ZnHgSeTe [Pmm2], ε_biax = +1% in the (100) plane, all other strains zero by Stillinger-Weber (force field) -> E_strained − E_unstrained 2.181 meV/atom, mean in-plane stress (negative in compression) 1.232 GPa
zinc monosulfide [P3m1], -2.4% axial strain in the [0001] direction by Stillinger-Weber (force field) -> E_strained − E_unstrained 2.546 meV/atom, σ (uniaxial, tension positive) -1.787 GPa